## SnAg4Ba2Ge3 (P-4m2, #115)
HSE06 results
density of states within about 0.4 eV of the Fermi level: 0.433 states/eV per atom

## CoCr2Te4, (001) film, about 12 Å thick (on the ordered crystal's own axes), with Se for the outermost Te
MVS results
work function: 5.05 eV

## NiBa2O4 (I4/mmm, #139), neutral vacant Ni site, 35 atoms per supercell
r²SCAN results
mean outward shift of the defect site's first shell of neighbours: 0.261 Å
largest shift of a host atom: 0.434 Å

## Al3Pd2Co(110) slab (P4/mmm, #123), 8.2 Å thick film
N12 results
remark: doubtful: it includes the strain energy of another functional's geometry
surface energy: 1.79 J/m2

## WTa2Zr3C6 (P1, #1)
PBEsol results
lattice constant a: 3.204 Å
lattice constant b: 6.410 Å
lattice constant c: 7.144 Å

## gamma-Nb4N3 (I4/mmm, #139), Fe substitutional on Nb (5-fold site), sublattice concentration 1/20
r²SCAN+rVV10 results
substitution energy: 2.00 eV

## TiZrHf2Se8 (C2/m, #12), two-dimensional structure, thickness 1 layer
HLE17 results
ionization energy: 7.04 eV

## MgRb2Cl2I2(100) slab (I4/mmm, #139), 10.2 Å thick film
HSE06 results
surface energy: 0.16 J/m2

## NbTi2C2N(100) slab (I4mm, #107), 9.2 Å thick film
PBEsol results
work function: 3.69 eV

## Cu2NiMn (I4/mmm, #139)
HSE06 results
calculated band gap: 0.00 eV

## LaSrPSe (R3m, #160), neutral vacant P site, 28 atoms per supercell
PBEsol results
remark: doubtful: the k-mesh, or the interpolation on it, may be too coarse
net spin moment of the cell: 0.500 μB

## Mg3Y3Cu2Ga (P31m), neutral Cu vacancy, 27-atom cell, from the pure elements
PBEsol results
formation energy: 1.15 eV

## MgHfAl2 (P4/mmm)
HSE06 results
density of states within about 0.4 eV of the Fermi level: 0.271 states/eV per atom

## PbSrBa2Se4 (P2/m, #10)
DD-r²SCANH results
calculated widest gap near the Fermi level: 3.308 eV
calculated gap between filled and empty levels: 3.308 eV

## Ti6Ru7Al16 (Fm-3m), neutral Ru vacancy (site 1 of 2), 29-atom cell, from the pure elements
WC results
remark: doubtful: it includes the strain energy of another functional's geometry
formation energy: 1.34 eV

## AgAu2Pd5 (Pbam, #55)
r²SCAN results
lattice constant a: 5.642 Å
lattice constant b: 11.29 Å
lattice constant c: 3.972 Å

## CuSr2LiO4 (P4/mmm, #123), neutral Cu antisite on the Li site, 32 atoms per supercell
PBE0-1/3 results
remark: doubtful: the run may have ended in a false, metastable or unconverged electronic or spin state
calculated gap between filled and empty levels: 0.000 eV
net spin moment of the cell: 0.000 μB
largest spin moment on one atom: 0.000 μB

## CuAg6 (Immm, #71)
r²SCAN results
lattice constant a: 2.894 Å
lattice constant b: 3.953 Å
lattice constant c: 20.20 Å
density: 10.22 g/cm³
mean distance to the nearest neighbour: 2.792 Å
mean distance from Ag to its 12 nearest neighbours: 2.866 Å

## ZnAgTi4, (110) slab, thickness ≈ 8 Å, Cu substituted for the outermost Ag
PBEsol results
mean distance to the nearest neighbour: 2.685 Å
height between the outermost atoms: 6.183 Å
distance from a replaced site to the nearest atom of the rest of the film: 2.612 Å

## In4Ga3AlP8 (Cm), neutral Ga vacancy (site 1 of 2), 32-atom cell, from the pure elements
MACE-MPA-0 (machine-learned potential) results
formation energy: 2.97 eV

## OsCs2O2F4 (C2/m, #12), neutral vacant O site, 36 atoms per supercell
r²SCAN+D3(BJ)-ATM results
remark: doubtful: differences from other cells or methods may come from unequal k-meshes, smearings or other settings
largest spin moment on one atom: 0.829 μB

## aluminum (P31m, #157), neutral vacancy (site 3 of 4), supercell size: 54 atoms, reference: pure elements
PET-MAD-S 1.6 (machine-learned potential) results
formation energy: 0.59 eV

## Pd2SrBaTe2 (Pc, #7)
r²SCAN results
formation energy: -1.30 eV/atom

## Ba2Au3Sn4As (P-4m2), neutral Sn vacancy (site 2 of 3), 30-atom cell
r²SCAN results
mean outward shift of the defect site's first shell of neighbours: 0.134 Å
largest shift of a host atom: 0.156 Å